Compound  Space group  Case  Theory  Remark  Electron affinity [eV]
Sn2Ge2S3Se5  Pm, No. 6  two-dimensional (2D) nanosheet, N = 2 layers  HSE06+D3  doubtful  5.5
Cs2SnHgBr6  R-3  (10-10) surface, 9.2 Å film  GGA-PBEsol  doubtful: the cells may differ in a second way, such as a distortion that only some of them made, so their differences needn't come from the stated change  4.0
CdHg4Se4Te  I-4m2, No. 119  (100) surface, d_slab = 6.6 Å  vdW-DF-cx  -  4.7
NbN  I4_1md, No. 109  (110) surface, d_slab = 7.1 Å  LDA  -  3.0
YWN3  Ama2, No. 40  (010) surface, d_slab = 21.7 Å  HSE  -  3.0
TiGa2F8  C2/m, No. 12  (010) surface, d_slab = 3.4 Å  HSE  -  5.3
KCeSe4  P4/nbm, No. 125  (100) surface, d_slab = 9.4 Å  r²SCAN  -  3.6
Ga5P3As2  Imm2, No. 44  (100) surface, d_slab = 3.9 Å  r2SCAN+D4  -  3.6
Al3B2P4As  Cm, No. 8  (010) surface, d_slab = 5.3 Å  r2SCAN+D3(BJ)  -  5.2
In2AlAs3  Imm2  (010) surface, 18.9 Å film  GGA-PBEsol  -  4.2
LaCu2InO4  P-3m1, No. 164  (11-20) surface, d_slab = 5.4 Å  GGA-PBEsol  -  3.6
antifluorite Rb2O  -  (110) surface, d_slab = 4.7 Å  r²SCAN  -  1.0
SnSiGe2  Imm2, No. 44  (110) surface, 7.8 Å thick hydrogen-passivated film  TASK  -  2.7
Hf2ZrS3Se3  P31m, No. 157  two-dimensional (2D) nanosheet, N = 2 layers  optB86b-vdW  -  5.2
CaCl2  P42/mnm  (101) surface, 6.9 Å film  GGA-PBEsol  -  2.3
Sn2Se3  Pnma, No. 62  (001) surface, d_slab = 14.3 Å  r²SCAN  -  4.7
CsAlTe2  C2/c, No. 15  (001) surface, d_slab = 11.9 Å  MS0  -  2.4
GaAl4P2As3  R3m, No. 160  (11-20) surface, d_slab = 5.9 Å  LDA  -  5.2
YGe2NbO6  Amm2, No. 38  (010) surface, d_slab = 12.4 Å  GGA-PBEsol  -  3.4
B4PAs2Sb  R3m, No. 160  (11-20) surface, d_slab = 6.8 Å  r2SCAN+rVV10  -  4.8
Ti2TeSe6  -  Te-site Po (PoTe) in a sheet, substitution level 1/5  HSE  -  4.9
ZrF4  Ccce, No. 68  two-dimensional (2D) nanosheet, N = 3 layers  HSE06+D3  -  3.6
Pb4S2SeTe  R-3m, No. 166  (10-10) surface, d_slab = 3.7 Å  r2SCAN+rVV10  -  3.8
LiBiF4  I4_1/a, No. 88  (001) surface, d_slab = 8.4 Å  LDA  -  3.4